| Formula | Space group | Case | Functional | Result | measured |
|---|---|---|---|---|---|
| TlUF<sub>6</sub> | R-3m, no. 166 | - | r²SCAN | calculated density 6.28 g/cm3; energy above the lowest-energy combination of other phases -25 meV per atom; cohesive energy 5.00 eV/atom | - |
| CrReO4 | C2/m | - | GGA-PBE | calculated density 8.05 g/cm3; energy above the lowest-energy combination of other phases 9 meV per atom; cohesive energy 5.82 eV/atom; density of states at the Fermi level 0.35 per eV per atom | - |
| Li3CuO3 | P42/mnm | - | r²SCAN | calculated density 3.29 g/cm3; energy above the lowest-energy combination of other phases -44 meV per atom; cohesive energy 4.08 eV/atom | density 3.17 g/cm³ (Li3AuO3 type, powder) |
| tungsten trifluoride (WF<sub>3</sub>) | R-3c, no. 167 | - | r²SCAN+U+rVV10 | calculated density 7.33 g/cm3; energy above the lowest-energy combination of other phases -42 meV per atom | - |
| Li<sub>2</sub>CoTiO<sub>4</sub> | P2/c, no. 13 | - | r²SCAN+U | calculated density 4.20 g/cm3; energy above the lowest-energy combination of other phases 17 meV per atom | - |
| barium hexafluorohafnate (BaHfF<sub>6</sub>) | Cmme, no. 67 | - | GGA-PBE | calculated density 5.78 g/cm3; energy above the lowest-energy combination of other phases -15 meV per atom; cohesive energy 5.76 eV/atom | - |
| inverse spinel zinc orthostannate | Imma, no. 74 | - | r²SCAN | calculated density 6.42 g/cm3; energy above the lowest-energy combination of other phases 19 meV per atom; cohesive energy 4.23 eV/atom | Zn2SnO4 (spinel, Fd-3m): density 6.393 g/cm³ (X-ray density) |
| Th2Fe2Si2C | C2/m | - | r²SCAN | calculated density 8.85 g/cm3; energy above the lowest-energy combination of other phases -26 meV per atom; cohesive energy 5.99 eV/atom; density of states at the Fermi level 0.55 per eV per atom | - |
| TiNiPd2 | Cmcm | no spin | r²SCAN | calculated density 9.69 g/cm3; cohesive energy 4.93 eV/atom; density of states at the Fermi level 0.38 per eV per atom | - |
| ScCo<sub>2</sub>Ga | Fm-3m, no. 225 | - | r²SCAN | calculated density 7.27 g/cm3; energy above the lowest-energy combination of other phases 39 meV per atom; cohesive energy 4.43 eV/atom; density of states at the Fermi level 0.42 per eV per atom | - |
| calcium peroxide (CaO<sub>2</sub>) | I4<sub>1</sub>/acd, no. 142 | - | r²SCAN | calculated density 3.16 g/cm3; energy above the lowest-energy combination of other phases 61 meV per atom; cohesive energy 4.69 eV/atom | CaO2 (I4/mmm): density 3.23 g/cm³ |
| Cd2P2O7 | C2/m | - | r²SCAN+U | calculated density 4.82 g/cm3 | Cd2P2O7 (P-1): density 4.886 g/cm³ (X-ray cell) |